Computed values

intermetallic MgLaScIn (space group F$\bar{4}$3m) was studied in r²SCAN+rVV10, where its formation energy equals -0.37 eV/atom.